Mg segregated at the Σ3 (112)[1-10] symmetric tilt grain boundary in fcc Al, one solute atom per 0.78 nm²; r²SCAN (remark: not checked against measurements); energy change on moving the solute from a substitutional site in bulk Al to its most stable site on either fracture surface -0.40 eV